{"formula": "α-SrSiO3", "sg": "C2/c", "case": "-1% biaxial strain in the (010) plane", "xc": "rigid-ion Morse (force field)", "energy relative to the unstrained cell [meV/atom]": 0.896, "mean in-plane stress, positive in tension [GPa]": -0.941}
{"formula": "epsilon-Cu3Sn", "sg": "Pmmn", "case": "+3% shear strain between [010] and [100]", "xc": "PET-OMat-S (machine-learned potential)", "energy relative to the unstrained cell [meV/atom]": 2.131, "shear stress [GPa]": 1.627}
{"formula": "Mg3Pb4S7", "sg": "R-3m", "case": "+0.75% shear strain between [1-100] and [0001]", "xc": "PET-MAD-S 1.6 (machine-learned potential)", "energy relative to the unstrained cell [meV/atom]": 0.198, "shear stress [GPa]": 0.358}
{"formula": "YPd2Al", "sg": "P63/mmc", "case": "-1% biaxial strain in the (0001) plane", "xc": "PET-OMAD-S (machine-learned potential)", "energy relative to the unstrained cell [meV/atom]": 2.392, "mean in-plane stress, positive in tension [GPa]": -2.124}
{"formula": "ScNbO4", "sg": "Cmmm", "case": "+1.6% uniaxial strain along [100], other dimensions held", "xc": "SevenNet-l3i5 (machine-learned potential)", "energy relative to the unstrained cell [meV/atom]": 4.431, "uniaxial stress, positive in tension [GPa]": 7.030}
{"formula": "Ta4Au", "sg": "Fmmm", "case": "-0.8% biaxial strain in the (001) plane", "xc": "EAM (force field)", "remark": "doubtful: it relaxed to a cell whose proportions differ from the given one's by over 8%", "energy relative to the unstrained cell [meV/atom]": 1.949, "mean in-plane stress, positive in tension [GPa]": -2.175}
{"formula": "Ta6Al7", "sg": "R-3m", "case": "-3% uniaxial strain along [11-20], other dimensions held", "xc": "PET-OMat-S (machine-learned potential)", "energy relative to the unstrained cell [meV/atom]": 14.01, "uniaxial stress, positive in tension [GPa]": -9.607}
{"formula": "MgWN2", "sg": "P63/mmc", "case": "+1% biaxial strain in the (0001) plane", "xc": "MACE-MPA-0 (machine-learned potential)", "energy relative to the unstrained cell [meV/atom]": 2.574, "mean in-plane stress, positive in tension [GPa]": 4.042}
{"formula": "pyrochlore Y2Zr2O7", "case": "+3.6% uniaxial strain along [001], other dimensions held", "xc": "r²SCAN", "energy relative to the unstrained cell [meV/atom]": 15.74, "uniaxial stress, positive in tension [GPa]": 10.84}
{"formula": "ordered Pd4Te0.5Se0.5", "sg": "C2", "case": "+1% biaxial strain in the (001) plane", "xc": "PET-MAD-S 1.6 (machine-learned potential)", "energy relative to the unstrained cell [meV/atom]": 1.089, "mean in-plane stress, positive in tension [GPa]": 1.008}
{"formula": "Ag4CuCl5", "sg": "R3m", "case": "+2.4% biaxial strain in the (0001) plane", "xc": "PET-MAD-S 1.6 (machine-learned potential)", "energy relative to the unstrained cell [meV/atom]": 2.019, "mean in-plane stress, positive in tension [GPa]": 0.529}
{"formula": "PdSn3", "sg": "Pmmn", "case": "-1% biaxial strain in the (001) plane", "xc": "r²SCAN", "energy relative to the unstrained cell [meV/atom]": 1.469, "mean in-plane stress, positive in tension [GPa]": -0.860}